crystal & system & functional & remark & result \\
\hline
adsorbate-free Ru (0001) facet & surface Ru atom (bonded to 9 Ru, and to B of the adsorbate; level with the adsorbate-free surface's top heavy atom) beside reacted BCl3 (split into BCl2 (on Ru) and Cl (on Ru)), surface concentration Γ = 0.99 nm⁻² & RPBE ΔSCF on r2SCAN+rVV10 geometries & its lab check passed, but had no case like this; other products may be lower & E$_{B}$(Ru 3d5/2) (E$_{F}$ = 0, calibrated to one experimental line) 279.60 eV; ΔBE(Ru 3d5/2) vs. the substrate peak -0.39 eV \\
clean RuAl(110) surface & surface Ru atom (bonded to 6 Al and 4 Ru, and to Cl of the adsorbate; 0.2 Å above the adsorbate-free surface's top heavy atom; one of 4 alike) beside intact adsorbed NbCl5, surface concentration Γ = 1.00 nm⁻² & PBEsol ΔSCF on r2SCAN+rVV10 geometries & its lab check passed, but had no case like this; its calibration, in a metal, may not carry over; at best metastable, as a reacted form is lower & E$_{B}$(Ru 3d5/2) (E$_{F}$ = 0, calibrated to one experimental line) 278.96 eV \\